DFT results

At the r²SCAN+SOC level, the (110) facet of MgIrAgIn in F-43m (6.8 Å film) shows a WF of 4.37 eV.
At the hybrid DFT (HSE06) level, a film with its surfaces parallel to the (110) planes of Ti2MoAl (about 14 Å thick, with Nb for the outermost Ti) shows a WF of 4.95 eV.
According to DFT (PBEsol), the (110) surface of ZrIrCoZn in F-43m (10.8 Å film) has a WF of 4.42 eV.
At the hybrid DFT (HSE06) level, the (110) facet of Mg2PdAu8 in C2/m (3.9 Å film) (remark: doubtful: the cells may differ in a second way, such as a distortion that only some of them made, so their differences needn't come from the stated change) shows a WF of 4.38 eV.
At the DFT (PBEsol) level, the (001) facet of Ni8ZnSi2 in Immm (5.3 Å film) shows a WF of 5.02 eV.
At the SG4 level, the (11-20) surface of BaSrCu2Si2 in P-3m1 (6.1 Å film) shows a WF of 2.77 eV.
According to DFT (PBEsol), the (311) facet of L12 VPt3 (4.7 Å film) has a WF of 5.07 eV.
According to DFT (PBEsol), the (11-20) facet of Co3Ni2 in R-3m (7.3 Å film) has a WF of 4.52 eV.
According to DFT (LDA), the (110) facet of Zr6C5 in C2/m (4.7 Å film) has a WF of 2.31 eV.
At the vdW-DF3-opt2 level, the (11-20) facet of InAu2Sb in R-3m (10.4 Å film) (remark: doubtful: the cell's symmetry or starting geometry may have kept it from a lower structure) shows a WF of 4.71 eV.
At the HSEsol level, the (001) facet of LaRh4Sn6 in I-42m (14.4 Å film) shows a WF of 4.76 eV.
According to DFT (r2SCAN), the (10-10) facet of Mg5Bi in R32 (6.4 Å film) has a WF of 3.45 eV.
According to HISS, a nanosheet of VTaCSe2 (remark: doubtful) has a WF of 5.02 eV.
According to r²SCAN+SOC, the (100) facet of PdAuAg in C2 (9.2 Å film) has a WF of 4.91 eV.
According to HSEsol, a film with its surfaces parallel to the (100) planes of CaZn2GaAl (about 10 Å thick ({100} on the underlying tetragonal axes)) has a WF of 4.02 eV.
According to DFT (r2SCAN), the (100) facet of Pt4Pd3Sb in I4/mmm (6.0 Å film) has a WF of 5.12 eV.
At the WC level, the (11-20) facet of TiTa2Ru4Al in R-3m (4.3 Å film) shows a WF of 4.32 eV.
At the DFT (PBEsol) level, a (001) film of PdAu2Cu2Zn2 (about 12 Å thick (on the ordered crystal's own axes), with Ag for the outermost Au) shows a WF of 4.01 eV.
According to rMS-RPBEl, the (110) facet of CsCl-type LuCd in Pm-3m (15.3 Å film) has a WF of 3.66 eV.
At the hybrid DFT (HSE06) level, a lead substitutional on antimony (PbSb) in a sheet of Sb2Te3 (antimony telluride) (12.5% Pb) (remark: doubtful) shows a WF of 5.24 eV.
At the hybrid DFT (HSE06) level, the (110) facet of Nb5Ru3 in P4/mmm (6.7 Å film) shows a WF of 4.38 eV.
At the DFT (r2SCAN) level, the (100) facet of Cr4Ru in I4/m (12.8 Å film) shows a WF of 4.28 eV.
According to HISS, the (100) facet of Au4GaSnSb2 in I4/mmm (14.0 Å film) has a WF of 4.61 eV.
According to HISS, a (110) film of Y4PtIn3 (about 10 Å thick (on the ordered crystal's own axes), with La for the outermost Y) (remark: doubtful: this k-mesh is coarse for a metal) has a WF of 2.84 eV.
At the DFT (PBEsol) level, the (110) facet of ScTa4Fe5 in P4/mmm (8.6 Å film) shows a WF of 4.42 eV.
According to SG4, the (110) facet of Rh4PdAl5 in P4/mmm (6.3 Å film) has a WF of 4.74 eV.
According to HISS, a (100) film of Mn3Ga2Al2 (about 8 Å thick (on the ordered crystal's own axes), with In for the outermost Al) (remark: doubtful) has a WF of 4.58 eV.
At the DFT (PBEsol) level, the (11-20) facet of Ti3VCN3 in R3m (7.4 Å film) shows a WF of 3.45 eV.
At the DFT (PBEsol) level, the (001) surface of NbCoGe in Pnma (10.6 Å film) shows a WF of 4.14 eV.
According to LAK, a neutral vacancy on the antimony sublattice (VSb) (next to 2 Se and 4 Te) in a sheet of Sb2SeTe2 (20-atom cell) (remark: doubtful) has a WF of 4.94 eV.
At the hybrid DFT (HSE06) level, the (100) facet of Co2Ni8Zn in C2/m (6.1 Å film) (remark: doubtful) shows a WF of 4.20 eV.
At the HISS level, the (001) facet of Hf6MnZn5 in Immm (20.5 Å film) shows a WF of 4.54 eV.